formula  space group  functional  interband imaginary permittivity ε″ at 3 eV  interband imaginary permittivity ε″ at 5 eV
Ca2PdSi  P21/m, No. 11  r²SCAN  8.7  5.2
MgPdCu  Cm, No. 8  r²SCAN  7.7  5.6
LaNiCuGa2  P4/nmm, No. 129  r²SCAN  9.9  8.4
CuZn2Ga8  C2/m, No. 12  r²SCAN  14  3.3